Calculated properties

hexagonal La2O3 in P-3m1, #164, F_O-N_O pair, defect charge -2, O_6c and O_4c sites, C1 point symmetry by PBEsol at r2SCAN's lattice -> N–La separation averaged over 2 neighbours of the defect's nitrogen atom (70-site supercell, single-k-point sampling) 2.299 Å, F–La separation averaged over 3 neighbours of the defect's fluorine atom (70-site supercell, single-k-point sampling) 2.751 Å